Simulation summary

compound; space group; case; theory; change in volume [%]
Li2TaSbO6; No. 146; external pressure of 12 GPa; DFT-PBE; -7.355
ScAlP2; No. 156; external pressure of 2 GPa; DFT-PBE; -2.703
CsLaTi2S6; No. 187; external pressure of 3 GPa; DFT-PBEsol; -4.535
Cu2InAlO4; No. 164; external pressure of 4.5 GPa; DFT-PBE; -3.234
Si5C4Ge; No. 156; external pressure of 8 GPa; DFT-PBEsol; -7.742
TiMoAlC; No. 164; external pressure of 6 GPa; DFT-PBEsol; -3.277
Mo2SSe2Te; No. 156; external pressure of 4 GPa; PBE+D3(BJ); -6.020
Li2NiCo3O8; No. 160; external pressure of 4.5 GPa; DFT-PBE; -3.045
Co4GeSi3; No. 146; external pressure of 2.5 GPa; DFT-PBE; -1.150
T′-phase Pr2CuO4; -; external pressure of 7.5 GPa; DFT-PBE; -4.945
Lu2ScAlO6; No. 87; external pressure of 9 GPa; DFT (r2SCAN); -4.193
TiCoGa5; No. 123; external pressure of 3 GPa; DFT-PBE; -2.562
MgZnSe2; R3m; at 6 GPa; DFT-PBEsol; -8.549
Eu2CdZn; P4/mmm; at 2 GPa; DFT-PBEsol; -4.377
Ba3Ti2SnO9; No. 123; external pressure of 8 GPa; DFT-PBE; -4.573
ScZrCo2In; No. 65; external pressure of 7.5 GPa; DFT (LDA); -4.732